monoclinic HfO2 (P2_1/c, monoclinic), Ta_Hf-Ba_Hf complex, charge 0, spin 1/2, about C1 symmetry, nucleus: Ta with 7 O at 1.85 to 2.24 Å, part of the defect, 4.68 Å from the atom with the most spin; HSE06 hybrid DFT (remark: transition-metal guests' couplings missed their lab check; this charge is never the stable one; the PAW potential made test molecules' isotropic parts too large; the isotropic part lacks core polarization; in a test radical the isotropic part was over 25% off the all-electron value); smallest-magnitude principal value of the ¹⁸¹Ta hyperfine coupling tensor -0.47 MHz; A(¹⁸¹Ta) principal component (intermediate in magnitude) -0.72 MHz; tantalum-181 principal hyperfine parameter of greatest magnitude -0.81 MHz